When antiperovskite FeCo3N is calculated with PBEsol, the softest optical mode frequency at q = 0 (negative if unstable) is 124.4 cm^-1. We ran PET-MAD-S 1.6 (machine-learned potential) on La4TaAs2Te (P2/m) and found that its softest optical mode frequency at q = 0 (negative if unstable) is -71.07 cm^-1. When Sc5TiRu8In2 intermetallic (P2/m) is calculated with PBEsol, the softest optical mode frequency at q = 0 (negative if unstable) is 91.61 cm^-1. When strontium gold oxide (SrAuO2) (R-3m) is calculated with PBEsol, the softest optical mode frequency at q = 0 (negative if unstable) is 107.0 cm^-1. We ran r²SCAN on thallium magnesium bismuth iodide (TlMgBiI6) (P312) and found that its softest optical mode frequency at q = 0 (negative if unstable) is 20.36 cm^-1. We ran SevenNet-l3i5 (machine-learned potential) on iron nickel silicide (Fe3NiSi4) (R3) and found that its softest optical mode frequency at q = 0 (negative if unstable) is 133.7 cm^-1. We ran r²SCAN+D3(BJ) on LaAsO3 (R3m) (remark: doubtful: it relaxed to a cell whose proportions differ from the given one's by over 8%) and found that its softest optical mode frequency at q = 0 (negative if unstable) is 120.8 cm^-1, its average high-frequency dielectric constant is 3.337, its isotropically averaged refractive index n(λ → ∞) is 1.827 and its extraordinary minus ordinary refractive index is -0.083. We ran PET-OMat-S+D3(BJ) (machine-learned potential) on C8H18N2O4 (C2/m) and found that its softest optical mode frequency at q = 0 (negative if unstable) is -142.5 cm^-1. When Mn5Mo2 intermetallic (I4/mmm) is calculated with PBEsol (remark: doubtful), the softest optical mode frequency at q = 0 (negative if unstable) is 104.3 cm^-1. When Rb3NaAg2Bi2 intermetallic (Pm) is calculated with PET-OMat-S (machine-learned potential), the softest optical mode frequency at q = 0 (negative if unstable) is 34.63 cm^-1. We ran PET-OMAD-S+D3(BJ) (machine-learned potential) on rubidium calcium tin telluride (Rb2CaSnTe4) (I-42m) and found that its softest optical mode frequency at q = 0 (negative if unstable) is 42.00 cm^-1. When hafnium tantalum nitride (Hf4TaN4) (I4/m) is calculated with PBEsol, the softest optical mode frequency at q = 0 (negative if unstable) is 129.4 cm^-1. We ran MACE-MPA-0 (machine-learned potential) on NiSiP2 (P-4m2) and found that its softest optical mode frequency at q = 0 (negative if unstable) is 112.9 cm^-1. We ran r²SCAN+D3(BJ) on C4H12Br4CuN2 (C2/c) (at 3 GPa) and found that its softest optical mode frequency at q = 0 (negative if unstable) is 38.52 cm^-1. We ran SevenNet-l3i5 (machine-learned potential) on AgAu4Sn intermetallic (F-43m) and found that its softest optical mode frequency at q = 0 (negative if unstable) is -39.76 cm^-1. We ran SevenNet-0 (machine-learned potential) on LaLuAl2O6 (P4/mmm) and found that its softest optical mode frequency at q = 0 (negative if unstable) is -112.0 cm^-1.